Simulation summary

We ran r²SCAN+U on Fe₃RhO₆ (Ia3̄, no. 206) and found that its largest atomic moment is 3.93 μB, its magnetisation is 0.00 T and its lead of parallel spins over the best other order is -101 meV per magnetic atom.
When Ti₂MoCo₄Al (P4/mmm, no. 123) is calculated with r2SCAN meta-GGA, the largest atomic moment is 1.39 μB, the magnetisation is 0.56 T, the size of the spin polarisation at Fermi level is 89 % and the lead of parallel spins over the best other order is 47 meV per magnetic atom.